DFT results

| Compound | Case | Functional | Remark | Zn–C bond length [Å] | d_min(Zn_ads–S_surf) [Å] | d_max(Zn–S) to the surface [Å] | Height h above the top non-H atom of the adsorbate-free slab [Å] |
|---|---|---|---|---|---|---|---|
| germanium (100) surface (2×1) whose dimers each carry one hydrogen atom and one SH group, with all the groups on the same side of the row | Zn atom (in C2H5Zn; bonded to C, and to 2 S of the surface) of the adsorbed product of the step S-H* + ZnEt2 → S-ZnEt* + C2H6, θ = 0.78 nm⁻² | r²SCAN+rVV10 | the product may have lower forms | 1.95 | 2.23 | 2.62 | 0.7 |